compound; symmetry; case; method; remark; result
RhInBr6; C2, No. 5; -; N12; doubtful; mh* (harmonic average over directions) 2.210 m_0
ScAgCr2O8; I-4m2, No. 119; under an applied pressure of 2.5 GPa; M06; -; calculated min. direct gap 2.727 eV
HfCo2Si2; I4/mmm; -; revTPSS; doubtful: it includes the strain energy of another functional's geometry; ΔEf -0.84 eV atom⁻¹
MgCdHgSe3; Cm; -; r2SCAN; -; atomic volume 28.2 Å³ per atom
Cs4Zn4As3P; Imm2; -; r2SCAN; -; ΔEf -0.56 eV atom⁻¹
Ta5Cr; C2/m, No. 12; +2% strain along the [001] axis, no transverse cell relaxation; PBEsol; -; lowest zone-centre optic mode frequency (negative when imaginary) 98.33 cm^-1
Cu2Al2SeSTe2; C2, No. 5; uniaxial [010] strain of -1.5%; PBEsol; -; atomic volume 22.9 Å³ per atom
W3Te5O; Cm, No. 8; -; r2SCAN+rVV10; -; "volumetric mass density 9.166 g/cm3; avg. NN distance rNN 2.429 angstrom; a 5.901 angstrom; lattice constant b 10.21 angstrom; length of lattice vector c 7.454 angstrom; β (conventional cell) 103.4 degrees"